First-principles data

Crystal  Space group  Case  Functional  Remark  Result
InSc2YN4  I-4m2  +1.5% equibiaxial strain in (001), other strain components zero  PET-OMAD-S+D3(BJ) (machine-learned potential)  -  energy relative to the unstrained cell 7.287 meV/atom; mean in-plane stress, positive in tension 6.212 GPa
HfZrSiO6  P2  uniaxial strain ∥ [010]: +1.5%  CHGNet 0.3.0+D3(BJ) (machine-learned potential)  -  energy relative to the unstrained cell 0.483 meV/atom; uniaxial stress, positive in tension 0.465 GPa
AlWTi  Fmm2  uniaxial strain ∥ [010]: -0.8%  PET-MAD-S 1.6 (machine-learned potential)  -  energy relative to the unstrained cell 0.755 meV/atom; uniaxial stress, positive in tension -1.878 GPa
ordered Zr0.25Ti0.75Si  P2_1/m  uniaxial strain ∥ [010]: +1.5%  GGA-PBEsol  -  energy relative to the unstrained cell 2.130 meV/atom; uniaxial stress, positive in tension 3.071 GPa
Mg3PAs  Cmme  -2% (100) biaxial strain  PET-OMAD-S+D3(BJ) (machine-learned potential)  -  energy relative to the unstrained cell 7.278 meV/atom; mean in-plane stress, positive in tension -2.791 GPa
Sn3Si4Ge7  R3m  +1% (0001) biaxial strain  GGA-PBE  -  energy relative to the unstrained cell 1.921 meV/atom; mean in-plane stress, positive in tension 1.300 GPa
TiV2NbO8  Immm  +1.5% shear strain between [100] and [001]  SevenNet-0 (machine-learned potential)  -  energy relative to the unstrained cell 0.520 meV/atom; shear stress 1.007 GPa
WZrLi2O6  R3  -4.5% equibiaxial strain in (0001), other strain components zero  SevenNet-0+D3(BJ) (machine-learned potential)  -  energy relative to the unstrained cell 39.52 meV/atom; mean in-plane stress, positive in tension -13.76 GPa
Ti2AgCu  P4mm  +1.5% biaxial strain in the (001) plane  EAM (force field)  doubtful: it relaxed to a cell whose proportions differ from the given one's by over 8%  energy relative to the unstrained cell 0.638 meV/atom; mean in-plane stress, positive in tension 0.420 GPa
zinc-blende AlP  -  +1% (001) biaxial strain  GFN1-xTB (tight binding)  -  energy relative to the unstrained cell 1.319 meV/atom; mean in-plane stress, positive in tension 0.940 GPa
RuCo3Si4  R3  +1.5% biaxial strain in the (10-10) plane  MACE-MPA-0 (machine-learned potential)  -  energy relative to the unstrained cell 6.602 meV/atom; mean in-plane stress, positive in tension 6.003 GPa
Ge9Si5  R3m  -0.8% biaxial strain in the (0001) plane  MACE-MPA-0 (machine-learned potential)  -  energy relative to the unstrained cell 1.522 meV/atom; mean in-plane stress, positive in tension -1.393 GPa
Ba2SrTi3O9  Cmmm  -1.6% uniaxial strain along [100]  rigid-ion Morse (force field)  -  energy relative to the unstrained cell 2.503 meV/atom; uniaxial stress, positive in tension -4.016 GPa
RuLiN  P6_3mc  +0.8% (0001) biaxial strain  SevenNet-0 (machine-learned potential)  -  energy relative to the unstrained cell 0.521 meV/atom; mean in-plane stress, positive in tension 0.810 GPa
rutile MgF2  -  -1% (001) biaxial strain  SevenNet-0 (machine-learned potential)  -  energy relative to the unstrained cell 1.181 meV/atom; mean in-plane stress, positive in tension -1.712 GPa
ordered Mg0.2Zn0.8O  P3m1  +1% (0001) biaxial strain  MACE-MPA-0 (machine-learned potential)  -  energy relative to the unstrained cell 1.591 meV/atom; mean in-plane stress, positive in tension 2.032 GPa
Y2GeSiO7  Cm  +0.5% biaxial strain in the (010) plane  SevenNet-l3i5 (machine-learned potential)  -  energy relative to the unstrained cell 0.439 meV/atom; mean in-plane stress, positive in tension 1.008 GPa
SnTiSr2O6  P4/mmm  +6.75% shear, axes [110] and [001]  PET-OMat-S (machine-learned potential)  -  energy relative to the unstrained cell 16.96 meV/atom; shear stress 6.198 GPa
beta-Si3N4  P6_3/m  uniaxial strain ∥ [0001]: +1%  GGA-PBEsol  -  energy relative to the unstrained cell 1.493 meV/atom; uniaxial stress, positive in tension 4.709 GPa
Ti4VCN4  Immm  -1.6% biaxial strain in the (001) plane  MACE-MPA-0 (machine-learned potential)  -  energy relative to the unstrained cell 9.071 meV/atom; mean in-plane stress, positive in tension -9.888 GPa
ordered Zr0.5Ti0.5O2  I-4m2  +1% (001) biaxial strain  GGA-PBE  -  energy relative to the unstrained cell 1.869 meV/atom; mean in-plane stress, positive in tension 2.462 GPa
BiSb3Te6  -  2D slab, in-plane strain: +1%, biaxial  GGA-PBEsol  -  energy relative to the unstrained cell 1.211 meV/atom; mean in-plane stress, positive in tension 0.735 N/m
4H-ZnS  -  +0.8% (0001) biaxial strain  GGA-PBEsol  -  energy relative to the unstrained cell 1.043 meV/atom; mean in-plane stress, positive in tension 1.238 GPa
ordered Ge0.75Si0.25  C2/m  -3% (001) biaxial strain  GFN1-xTB (tight binding)  -  energy relative to the unstrained cell 17.73 meV/atom; mean in-plane stress, positive in tension -4.095 GPa